We ran r2SCAN meta-GGA on Cd2TeSe in Cm (-3% uniaxial strain along [010]) and found that its longest distance from Cd to its first shell of neighbours is 2.829 Å and its mean transverse strain is 1.032 %.
When delta-molybdenum mononitride in P6₃mc is calculated with DFT-LDA, the formation energy is -1.09 eV/atom. When MoN (phase not stated) is measured, the formation enthalpy is -17 kcal/mol.